PBE0-D3(BJ)/SMD//B3LYP-D4 gives the aqueous oxidation of the Si-H bond of Si(SiH3)2F-H (a cluster model of silicon) by H2O2 with HCl (3 further explicit waters, etchant at 1 mol/L, its parts already together, multistep oxidation) (remark: this method missed its lab check) a Gibbs energy barrier at 25 °C (largest rise from the reactants or any minimum reached first) of 104.1 kJ/mol and a log10 of the Eyring rate per bond in s⁻¹ (25 °C, 1 mol/L of preassociated etchant) of -5.4.
r2SCAN+rVV10 gives In(CH3)3 adsorbed on the clean GaP(110) surface (not dissociated, surface concentration 0.80E14 cm-2) (remark: partly dissociated, with a bond stretched by over 18%; at best metastable, as a reacted form is lower in r2SCAN+rVV10) a deformation energy of the surface of 0.70 eV, a deformation energy of the adsorbate of 2.53 eV, an interaction energy of the deformed adsorbate and surface of -4.86 eV and a nonlocal dispersion term of the adsorption energy of -0.38 eV.